Calculated properties

- Sr$_2$CuO$_6$H$_6$ [P2$_1$/c, #14]: r2SCAN+U field gradient Vzz (Sr) -3.48 ×10²¹ V/m², field gradient's asymmetry (Sr) 0.73, quadrupole coupling size (Sr) 25.6 MHz, highest NQR line (Sr) 4.08 MHz, field gradient Vzz (Cu) -12.7 ×10²¹ V/m², field gradient's asymmetry (Cu) 0.06
- CaMnZr2N4 [Cmcm]: r²SCAN electrons per atom (filled shells, Mn 3d) 5.3, band centre from the Fermi level (filled shells, Mn 3d) -2.90 eV, electrons per atom (filled shells, Zr 4d) 2.2, band centre from the Fermi level (filled shells, Zr 4d) -4.04 eV, electrons per atom (filled shells, N 2p) 4.3, band centre from the Fermi level (filled shells, N 2p) -3.83 eV
- InPt$_5$Pd$_6$ [Cmmm, #65]: r²SCAN permittivity at 633 nm (ε1) -17, permittivity at 633 nm (ε2) 19
- SnHfSe$_3$ [Pnma, #62]: r2SCAN+rVV10 bulk modulus 29 GPa